Simulation summary

[r²SCAN] a-InGaZnO (In:Ga:Zn = 5:1:6), O atom (bonded to 2 Ga and 1 Zn; 1.93 Å from the defect) at interstitial H (charge -1; as a hydroxyl; nearest metals Zn at 2.6 Å, In at 2.7 Å, Ga at 2.8 Å, In at 2.9 Å and In at 2.9 Å) (remark: such values missed their lab check; a learned potential made the glass; it may ionize in a larger cell; metals trap two of the electrons, and in HSE06 such forms are almost never as stable as charge +1): ¹⁷O C_Q = 4.82 MHz, asymmetry parameter of the nuclear quadrupole interaction = 0.81
[r²SCAN+rVV10] Zn_5 on α-cristobalite SiO2(101) with 4.9 F/nm², most stable of the structures adsorbed flat (remark: the flat form isn't level): shortest Zn-Zn internuclear distance in the cluster = 2.69 Å, nearest-neighbour distance to surface F = 3.13 Å, Q_Bader of the cluster = 0.15 e, Hirshfeld-partitioned net spin moment on the supported cluster = 0.0 Bohr magnetons, cluster–support adhesion energy, E_adh (gas-phase cluster fixed in the adsorbed geometry as reference, positive for binding) = 0.55 eV
[r²SCAN+rVV10//rev-vdW-DF2] Mo(C6H6) on the (110) surface of molybdenum precovered with 11.4 oxygen atoms per nm², supercell area of 1.75 nm² (remark: the same calculation in rev-vdW-DF2 missed its lab check on clean surfaces; the layer rearranges into a higher form than its reference, and a lower one may exist; the layer has a lower arrangement that the search missed): E_form (ref. Mo(s), CH4(g), H2(g)) = 6.78 eV
[DD-RSH-CAM] ordered Hf0.5Zr0.5O2 (Cmmm, no. 65), Ce_Zr defect (remark: this charge state isn't settled): closest cerium–oxygen distance, charge state +2 = 2.09 Å, distance of the Ce atom from the lattice site, charge +2 = 0.50 Å